Calculated properties

According to r2SCAN+rVV10 with HSE06 band edges, R-3 BaSnF6(11-20) on R-3 ZnPdF6(12-32) has a valence offset (film less substrate) of -0.734 eV and a conduction offset (film less substrate) of 3.12 eV.

At the r2SCAN+rVV10 level, the B(11-20)/zinc-blende BN(110) interface shows a work of separation of 1.49 J/m², a shortest distance across of 1.60 Å and an interface dipole of 1.23 eV.

At the r2SCAN+rVV10 level, the Ca2Ge(011)/CuGaS2(110) interface shows a work of separation of 1.36 J/m², a shortest distance across of 2.39 Å and an interface dipole of -1.87 eV.

According to r2SCAN+rVV10 with HSE06 band edges, CdCl2/ZrSe3 bilayer (remark: this method failed a lab check: barrier for holes) has a hole barrier from the lower sheet into the upper of 3.15 eV.